Calculated properties

Al [Fm-3m], cleavage through a sheet of Li on Al sites in the (111) plane, 3.63 Li per nm² or 1 per 4 primitive cells of the plane, neutral cell, cut between atomic planes 2.30 Å apart | RPBE on rescaled r2SCAN geometries (remark: not checked against measurements) | relaxed W_sep (total for the two surfaces): 1.405 J/m²
cubic Cu (copper) [Fm-3m], brittle cleavage along a (111) sheet of S solutes occupying Cu lattice sites, Γ_S = 4.52 nm⁻² (1 per 4 primitive 2D cells), cell charge q = 0, cleaved between atomic planes spaced by 2.06 Å | r2SCAN+rVV10 on r2SCAN geometries (remark: not checked against measurements) | relaxed W_sep (total for the two surfaces): 2.63 J/m²
hexagonal Co (cobalt) [P63/mmc], brittle cleavage along a (0001) sheet of Sb solutes occupying Co lattice sites, Γ_Sb = 4.78 nm⁻² (1 per 4 primitive 2D cells), cell charge q = 0, cleaved between atomic planes spaced by 1.98 Å | r2SCAN on rescaled PBEsol geometries (remark: not checked against measurements) | relaxed W_sep (total for the two surfaces): 2.43 J/m²